3C-SiC [F-43m], Fe on C's site, charge +2, 2 unpaired electrons, Fe relaxed off the site, like an interstitial beside a vacancy, no free-carrier scattering, 1e20 defects/cm³ by PBEsol (partly with r²SCAN force constants) + T-matrix and Boltzmann transport (remark: the same calculation in r2SCAN missed its lab check on dopants that give free carriers; the defect's scattering is probably a little low; leaves out scattering by the defect's spin or reorientation; may not be converged in the phonon mesh; from a small supercell, whose images affect the defect strongly; rough, as it relaxed to another structure than r2SCAN's; that move may be an artifact of one k-point; rough, as its distortion may be an artifact of one k-point; sensitive to a small gap between the defect's levels) → lattice thermal conductivity at 300 K (with only the defect's force-constant change) 167 W/(m K)
cubic diamond (C), Al interstitial, +2 charge state with 1 unpaired e⁻, excluding scattering by free carriers by r²SCAN + T-matrix and Boltzmann transport (remark: this method missed its lab check on dopants that give free carriers; leaves out scattering by the defect's spin or reorientation; rough, as it's largely extrapolated to long waves) → lattice thermal conductivity at 300 K (1e21 defects/cm³) 208 W/(m K)
wurtzite AlN, substitutional Sc on the Al site, neutral defects, 1 × 10²⁰ cm⁻³, directionally averaged by r²SCAN + T-matrix and Boltzmann transport (remark: this method missed its lab check) → lattice thermal conductivity at 300 K (with only the defect's mass change) 272 W/(m K), lattice thermal conductivity at 300 K (with only the defect's force-constant change) 238 W/(m K)
alpha-Al2O3 [R-3c], interstitial N, charge -3, no free-carrier scattering, averaged over directions by r²SCAN + T-matrix and Boltzmann transport (remark: this method missed its lab check on dopants that give free carriers; the defect's scattering is probably a little low) → lattice thermal conductivity at 300 K (1e17 defects/cm³) 39.5 W/(m K), lattice thermal conductivity at 300 K (1e18 defects/cm³) 39.3 W/(m K), lattice thermal conductivity at 300 K (1e19 defects/cm³) 37.5 W/(m K), lattice thermal conductivity at 300 K (1e20 defects/cm³) 28.3 W/(m K), lattice thermal conductivity at 300 K (1e21 defects/cm³) 15.1 W/(m K)
bromellite (BeO), Li interstitial, direction-averaged, defect charge +1, carrier-phonon scattering not included by PBEsol (partly with r²SCAN force constants) + T-matrix and Boltzmann transport (remark: the same calculation in r2SCAN missed its lab check on dopants that give free carriers; the defect's scattering is probably a little low) → lattice thermal conductivity at 300 K (1e17 defects/cm³) 371 W/(m K), lattice thermal conductivity at 300 K (1e18 defects/cm³) 368 W/(m K), lattice thermal conductivity at 300 K (1e19 defects/cm³) 347 W/(m K), lattice thermal conductivity at 300 K (1e20 defects/cm³) 252 W/(m K), lattice thermal conductivity at 300 K (1e21 defects/cm³) 133 W/(m K)
beta-Ga2O3 [C2/m], Sb on Ga's site, octahedral Ga site, neutral, 1e20 defects/cm³, axes b < c < a by PBEsol (partly with r²SCAN force constants) + T-matrix and Boltzmann transport (remark: the same calculation in r2SCAN missed its lab check) → lattice thermal conductivity at 300 K (along a) 9.31 W/(m K), lattice thermal conductivity at 300 K (along b) 15.8 W/(m K), lattice thermal conductivity at 300 K (perpendicular to a and b) 12.4 W/(m K)
zinc-blende InP [F-43m], substitutional Y on the In site, charge state q = 0 by PBEsol (partly with r²SCAN force constants) + T-matrix and Boltzmann transport (remark: the same calculation in r2SCAN missed its lab check) → lattice thermal conductivity at 300 K (1e17 defects/cm³) 50.9 W/(m K), lattice thermal conductivity at 300 K (1e18 defects/cm³) 48.9 W/(m K), lattice thermal conductivity at 300 K (1e19 defects/cm³) 38.3 W/(m K), lattice thermal conductivity at 300 K (1e20 defects/cm³) 21.4 W/(m K), lattice thermal conductivity at 300 K (1e21 defects/cm³) 9.89 W/(m K)